## Sr2Ti2O5 (No. 123), neutral titanium vacancy defect, 36 atoms per supercell
SOGGA11 results
DOS near E_F (about ±0.4 eV): 0.328 states/eV per atom

## Mg9Si5 (No. 176), lead at the silicon position (site 3 of 3), 1 of 10 replaced
AM05 results
DOS near E_F (about ±0.4 eV): 0.152 states/eV per atom

## MgCe2Cu2 (P4/mbm), (100) surface, 3.9 Å film
DFT-HSE06 results
work function φ: 2.8 eV

## FeBi2F8 (No. 12)
DFT-HSE06 results
calculated E_g: 3.1 eV

## RhCo2NiAl4(10-10) slab (No. 166), 3.5 Å thin film
DFT-r2SCAN results
DOS near E_F (about ±0.2 eV): 0.474 states/eV per atom
spin polarization around the Fermi energy: -6.00 %
maximum atom-resolved spin moment: 1.320 μB

## Zr2NiAsP (P63/mmc), neutral P-on-As antisite, 30-atom cell
DFT-r2SCAN results
average outward displacement of the defect's nearest neighbors: -0.071 angstrom
displacement d_max of the most displaced host atom: 0.071 angstrom

## SrMg2InSn (I4mm), (100) surface, 7.0 Å film
BEEF-vdW results
work function φ: 3.7 eV

## Hf3Ge2 (No. 127), strontium at the hafnium position (4-fold site), 1 of 18 replaced
DFT-HSE06 results
remark: doubtful: it includes the strain energy of another functional's geometry
substitution energy E_sub: 3.3 eV